{"compound": "Tl2Sr3Cl8", "space_group": "C2/m", "method": "r2SCAN+rVV10", "splitting of the top two valence bands [eV]": 0.09}
{"compound": "CsMgCd3As3", "space_group": "Pmm2", "method": "r2SCAN+rVV10", "splitting of the top two valence bands [eV]": 0.00}
{"compound": "monoclinic C4H2O4N2", "space_group": "P21/c", "method": "r2SCAN+rVV10", "splitting of the top two valence bands [eV]": 0.00}
{"compound": "orthorhombic CeLi4O4", "space_group": "Cmcm", "method": "r²SCAN", "splitting of the top two valence bands [eV]": 0.19}